Calculations on the step Rh(CH$_2$CHCH$_2$)(CO)$_2$* + O* → Rh(CH$_2$CHCH$_2$)(CO)* + CO$_2$* on Rh(211) with a preadsorbed O coverage of 7.5 nm⁻² (in-plane cell area 1.07 nm²) with RPBE//rev-vdW-DF2 (remark: the layer rearranges into a higher form than its reference, and a lower one may exist; the barrier may be too low, as DFT didn't follow the whole path; DFT didn't follow the whole path) yield an activation barrier with respect to the separately adsorbed reactants of 1.34 eV. With r2SCAN+rVV10//rev-vdW-DF2, we obtain for the step Ir(CH$_2$CHCH$_2$)(CO)$_3$* + O* → Ir(CH$_2$CHCH)(CO)$_3$* + OH* on Ir(111) with a preadsorbed O coverage of 7.4 nm⁻² (in-plane cell area 1.61 nm²) (remark: the same calculation in rev-vdW-DF2 missed its lab check on clean surfaces' barriers; a ligand is bound by another atom than usual; an adsorbed state may be short-lived; the barrier may be far too high, as the path may not begin at the reactant's lowest pose) an activation barrier with respect to the separately adsorbed reactants of 1.75 eV. Calculations on the reaction Zr(CH3CH(CH2)CH3)Cp2Cl* + H* → ZrCp2Cl* + CH3CH(CH3)CH3* on Al-terminated D023-ZrAl3(110) with RPBE//rev-vdW-DF2 (remark: the saddle is only one stage's, and another may be higher; DFT didn't follow the whole path) yield an activation barrier with respect to the separately adsorbed reactants of 1.39 eV. Calculations on the reaction Ru(dmpd)2* + H* → Ru(dmpd)* + Hdmpd* on Ru(0001) (Hdmpd: 2,4-dimethyl-1,3-pentadiene, dmpd: 2,4-dimethylpentadienyl) with optB88-vdW//rev-vdW-DF2 (remark: the same calculation in rev-vdW-DF2 missed its lab check; the path may rise further; the barrier may be far too high, as the path may not begin at the reactant's lowest pose; only an estimate, as no saddle converged) yield an activation barrier with respect to the separately adsorbed reactants of 0.61 eV. Calculations on the surface reaction between Al(CH$_3$)$_3$I* and MoO$_2$I* giving Al(CH$_3$)$_2$I* and MoO$_2$(CH$_3$)I* on molybdenum (111) with r2SCAN+rVV10//rev-vdW-DF2 (remark: the same calculation in rev-vdW-DF2 missed its lab check; a pose with a barely broken bond is lower; the path may rise further; only an estimate, as no saddle converged) yield an activation barrier with respect to the separately adsorbed reactants of 1.22 eV. Calculations on the MoF$_6$* + H* → MoF$_5$* + HF* reaction on the tetragonal polymorph of MoSi$_2$, (110) surface, Mo/Si-terminated with rev-vdW-DF2 (remark: this method missed its lab check; the saddle is only one stage's, and another may be higher; a lower path, on which other bonds change too, may exist; DFT didn't follow the whole path; the saddle is mainly another motion than the bond's breaking) yield an activation barrier with respect to the separately adsorbed reactants of 1.34 eV.